Simulation summary

amorphous indium gallium oxide (1:5 In:Ga) with one O replaced by F, at an O site originally bonded to Ga at 1.82 Å, Ga at 1.85 Å, In at 2.13 Å, Fermi level at the conduction band minimum, against ½F2 and ½O2 / HSE06 (relaxed in HSE06) (remark: a learned potential made the glass; not checked against measurements; one site in one model) / energy of formation for charge state +1 0.19 eV